Computed values

## monoclinic Ca$_{5}$N$_{2}$SeS [Cm]
GLLB-SC results
calculated smallest valence-to-conduction band gap at the same k-point: 3.275 eV

## rhombohedral Cd$_{4}$Mg$_{3}$Se$_{7}$ [R3m], lattice parameters set to Mg$_{3}$Zn$_{4}$Se$_{7}$ values
HSE12 results
calculated smallest valence-to-conduction band gap at the same k-point: 2.457 eV
harmonic average of the effective mass of holes over crystal directions: 0.436 m_0

## C10H8As3O6Ta [C2]
HSE06+D3 results
calculated smallest valence-to-conduction band gap at the same k-point: 2.766 eV

## rhombohedral LaLiO$_{2}$ [R$\bar{3}$m]
HSE06 results
calculated smallest valence-to-conduction band gap at the same k-point: 5.850 eV
harmonic average of the effective mass of holes over crystal directions: 0.936 m_0